First-principles data

AlN (space group Fm-3m) (-3.6% biaxial strain in the (001) plane, other dimensions held) was studied in WC, where its energy relative to the unstrained cell equals 46.78 meV/atom and its mean in-plane stress, positive in tension equals -27.73 GPa.

Within MS0, Na2ScSbS4 (space group P2/m, monoclinic) (remark: doubtful) is found to have a mean electron effective mass of 0.43 m_e.

TaP (space group P-62m, hexagonal) was studied in DFT-PBEsol, where its formation energy equals -0.4 eV/atom.

Within DFT-HSE06, BeZnSe2 (space group R3m, rhombohedral) (ε = +3% along [0001], all other strain components zero) is found to have a calculated smallest direct gap of 3.114 eV.

CrAl2ScN (space group P4/mmm, tetragonal) was studied in DFT-HSE06 (remark: doubtful: it relaxed to a cell whose proportions differ from the given one's by over 8%), where its formation energy equals -0.1 eV/atom.

Within Stillinger-Weber (force field), CdS (space group P42/mnm, tetragonal) (ε = -3.6% along [110], all other strain components zero) is found to have an energy relative to the unstrained cell of 15.29 meV/atom and a uniaxial stress, positive in tension of -5.244 GPa.

Within PBEsol+SOC, CoInO4 (space group P21/c, monoclinic) is found to have a net magnetic moment of 0.3 μB/atom.

TlSe-type TlInTe2 (1.5 GPa) was studied in DFT-HSE06, where its calculated smallest direct gap equals 0.998 eV.